Computed values

Task: estimate the vdW-DF-cx result for a neutral Fe vacancy (site 4 of 4) in Fe15Si [Pm-3m] (32-atom cell).
Answer: density of states N(E) averaged over approximately EF ± 0.4 eV 0.983 states/eV per atom, spin polarisation in the vicinity of the Fermi level -0.50 %, total magnetic moment per cell 66 μB and highest spin moment of any atom 2.612 μB

Task: estimate the r²SCAN result for an Ag_Cl× center (5-fold site) in AgCl3Cs [I4/mmm] (40-atom cell, from the pure elements).
Answer: E_form 1.25 eV

Q: What does r²SCAN give for a Ga_Si center (9-fold site) in BaRh6Si4 [P-6m2] (1 in 12)?
A: The density of states N(E) averaged over approximately EF ± 0.4 eV is 0.367 states/eV per atom.

Task: estimate the HSE result for the barium hexafluorozirconate (110) surface [Cmme] (12.6 Å film).
Answer: IP 9.85 eV

Task: estimate the HSE result for the Ir8Ru (110) surface [I4/mmm] (5.7 Å film) (remark: doubtful).
Answer: density of states N(E) averaged over approximately EF ± 0.2 eV 0.955 states/eV per atom

Q: What does optB88-vdW give for the Ga2Ir2MgSc (11-20) surface [P-3m1] (8.7 Å film)?
A: The calculated band-gap energy is 0.00 eV.

Q: What does N12 give for NiSn4 [P4/nbm]?
A: The density of states N(E) averaged over approximately EF ± 0.2 eV is 0.493 states/eV per atom.

Q: What does r²SCAN give for IrRu5V2 [Amm2]?
A: The density of states N(E) averaged over approximately EF ± 0.4 eV is 1.091 states/eV per atom.

Q: What does HSE give for the (110) surface of Nb2Sn3 [Cmce] (11.2 Å film) (remark: doubtful: it includes the strain energy of another functional's geometry)?
A: The surface energy is 1.08 J m⁻².

Q: What does TASK give for a V_Se× center (site 1 of 3) in Hf4S5Se3 [P3m1] (36-atom cell)?
A: The calculated maximum gap around the Fermi energy is 0.905 eV and the calculated energy gap between occupied and unoccupied states is 0.000 eV.

Q: What does HSE12 give for Ag3Al2AuHg2Sc8 [Cm] (remark: doubtful: it includes the strain energy of another functional's geometry)?
A: The mixing enthalpy with respect to R-3m Sc4Ag2HgAl and R-3m Sc4Au2HgAl is -1.878 meV/atom.

Task: estimate the HSE result for Cu2Ga4P2SSe3 [C2].
Answer: Se–neighbour distance averaged over the 4 closest atoms 2.434 Å and S–neighbour distance averaged over the 4 closest atoms 2.315 Å

Task: estimate the r²SCAN result for the BaBiCdPSr (100) surface [Cmc2_1] (4.6 Å film).
Answer: calculated minimum vertical band gap 0.521 eV

Q: What does r2SCAN+rVV10 give for In3Mg3NiRh2 [P-62m]?
A: The average volume per atom is 17.2 Å³/atom.

Task: estimate the r2SCAN+rVV10 result for a neutral Te-on-W antisite in Ti2WMoTe8 [P-6m2] (48-atom cell, from the pure elements).
Answer: E_form 2.62 eV

Task: estimate the SOGGA result for Be2MgP2 [P-3m1].
Answer: calculated minimum vertical band gap 2.596 eV

Task: estimate the HSE result for RhZn7 [Fm-3m].
Answer: density of states N(E) averaged over approximately EF ± 0.4 eV 0.292 states/eV per atom

Q: What does r²SCAN give for the AuCoHf2 (010) surface [P2_1/m] (8.3 Å film)?
A: The density of states N(E) averaged over approximately EF ± 0.2 eV is 0.748 states/eV per atom.

Task: estimate the HSE result for the (110) surface of YScPd2 [Fm-3m] (4.8 Å film).
Answer: calculated band-gap energy 0.00 eV

Q: What does SevenNet-0 (machine-learned potential) give for AgCrCs2CuTe4 [Cm]?
A: The speed of sound (shear waves, polycrystal) is 1.179 km/s and the θD from elastic constants is 123.4 K.

Q: What does r2SCAN-L give for a Ge_Si center (6-fold site) in Sc3Si5 [P31m] (1 in 15)?
A: The density of states N(E) averaged over approximately EF ± 0.4 eV is 0.390 states/eV per atom.

Task: estimate the PET-OMat-S (machine-learned potential) result for As3B2In2P [Cm].
Answer: θD from elastic constants 332.3 K

Task: estimate the HSE result for a V_Pt× center in Cu6Pt [R-3] (28-atom cell, Cu-rich) (remark: doubtful: it includes the strain energy of another functional's geometry).
Answer: E_form 1.05 eV

Q: What does N12 give for a film, in (11-20) orientation, of CF2Y2 (about 7 Å thick (on the ordered crystal's own axes))?
A: The E_vac − E_CBM is 1.53 eV.

Task: estimate the LDA result for Cu2GaY2 [Immm].
Answer: density of states N(E) averaged over approximately EF ± 0.2 eV 0.810 states/eV per atom

Task: estimate the HSE result for a Si_Ga center (site 3 of 7) in As2Ga7P4Sb [R3m] (1 in 21) (remark: doubtful).
Answer: energy of substitution 1.90 eV

Q: What does GGA-PBEsol give for In3Zr5 [Cmmm]?
A: The ΔEf is -0.30 eV atom⁻¹.

Task: estimate the HSE result for a Si_C center (site 2 of 2) in C3W4 [I4/mmm] (1 in 15).
Answer: density of states N(E) averaged over approximately EF ± 0.4 eV 0.325 states/eV per atom

Q: What does r2SCAN+SOC give for GePtSi2Zr2 [Pmn2_1]?
A: The calculated band-gap energy is 0.00 eV.

Task: estimate the SevenNet-l3i5 (machine-learned potential) result for a neutral Se vacancy (site 1 of 3) in NbW3S2Se6 [Imm2] (24-atom cell, from the pure elements) (remark: doubtful: it includes the strain energy of another functional's geometry).
Answer: E_form 2.11 eV

Task: estimate the r²SCAN result for K3InBr4 [I4/mmm].
Answer: ΔEf -1.76 eV atom⁻¹

Q: What does GGA-PBEsol give for Co6FeGa5 [Cmmm]?
A: The longitudinal sound velocity vl (polycrystalline) is 5.665 km/s, the speed of sound (shear waves, polycrystal) is 2.740 km/s and the θD from elastic constants is 407.7 K.